Simulation summary

formula  space group  case  method  remark  result
tetragonal Hf-Mo-Pd compound Hf₂MoPd  P4/mmm, No. 123  (110) surface, 4.7 Å film  r2SCAN+SOC  -  electron work function 4.2 eV
rhombohedral Sc-Pt-Ag-Zn compound Sc₄Pt₂AgZn  R3̄m, No. 166  neutral scandium-on-platinum antisite defect, 32-atom cell, from the pure elements  r2SCAN  -  ΔE_f 3.5 eV
monoclinic TaHfSe₂Te₂  Cm, No. 8  freestanding sheet, 1 layer  optB86b-vdW  doubtful  electron work function 4.6 eV
triclinic Ag-Al compound Ag₄Al₅  P1̄, No. 2  (001) surface, 13.5 Å film  r2SCAN  -  surface energy γ 0.8 J/m^2